Calculated properties

## Ca2Ru2O7 [No. 141], Cl on the O site (next to 4 Ca), 1 in 28
HSE06 results
N(E) within ~0.4 eV of EF: 0.312 states/eV per atom

## Ba3InO [R-3m]
r2SCAN results
N(E) within ~0.4 eV of EF: 0.750 states/eV per atom